DFT results

Crystal  Symmetry  System  Functional  Remark  Result
W2SeO9  P4/mmm  at 1.5 GPa  DFT-r2SCAN  doubtful  mean density of states in a window of roughly ±0.4 eV centred on EF 0.278 states/eV per atom
Pd3Li2SN8  R-3m, No. 166  -  DFT-r2SCAN  -  mean density of states in a window of roughly ±0.4 eV centred on EF 0.567 states/eV per atom
delta3-molybdenum mononitride  -  -1% biaxial strain in the (0001) plane  DFT-PBE  -  mean density of states in a window of roughly ±0.4 eV centred on EF 0.415 states/eV per atom
hafnium cobalt nickel silicide (Hf3CoNiSi3)  Amm2, No. 38  +1.6% biaxial strain in the (001) plane  DFT-PBE  -  mean density of states in a window of roughly ±0.4 eV centred on EF 0.645 states/eV per atom; total energy per atom referenced to zero strain 5.735 meV atom⁻¹; average of the two in-plane principal stresses (tension taken as positive) 3.347 GPa